DFT (PBEsol) predicts that a single Nb adatom on Ru(10-10) has a minimum adatom–Ru distance at the TS of the lowest-barrier hop of 2.28 Å, a height above the topmost atom of the clean surface at the saddle point of the lowest-barrier hop of 1.42 Å, a Bader partial charge at the lowest-barrier hop's transition state of 0.85 e and an adatom local spin magnetic moment, magnitude, by Hirshfeld analysis at the saddle of the minimum-barrier hop of 0.00 μ_B.